crystal, space group, case, functional, density of states within about 0.4 eV of the Fermi energy [states/eV per atom]
Ta3W4, "I4/mmm, #139", "neutral missing tantalum atom (V_{Ta}) (14-fold site), 35-atom cell", r²SCAN, 0.627
YPtAu2, "I-4m2, #119", "neutral missing platinum atom (V_{Pt}), 36-atom cell", r²SCAN+SOC, 0.350